Computed values

* Al-substituting Cl at the [001] symmetric tilt Σ5 (310) grain boundary in CsCl-type NiAl, solute coverage of one atom per 0.78 nm²: r²SCAN (remark: not checked against measurements; the solute relaxes over 1 Å off that site) segregation energy from a substitutional site in bulk NiAl (negative if bound) (most stable site) -2.09 eV